## CoSi₄ (P3₁21), Ge atom occupying a Si lattice site (site 2 of 3), 1 in 24
DFT-r2SCAN results
density of states within about 0.4 eV of the Fermi energy: 0.210 states/eV per atom

## Zr8Cu2GaPd (P422)
SG4 results
formation energy per atom: -0.30 eV/atom